| Compound | Functional | Remark | Standard deviation σ of the site-resolved reaction energies for filling oxygen vacancies of charge 0 from ½N2 to give defects of charge -1 with the Fermi level at the bottom of the conduction band [eV] | Standard deviation σ of the site-resolved reaction energies for filling oxygen vacancies of charge +2 from ½N2 to give defects of charge -1 with the Fermi level at the bottom of the conduction band [eV] |
|---|---|---|---|---|
| nitrogen substituting for oxygen in amorphous indium gallium zinc oxide (In:Ga:Zn = 1:2:1) | HISS | a learned potential made the glass; not checked against measurements, and a related check on crystals missed; the sites that gave a value needn't be typical | 0.43 | 0.57 |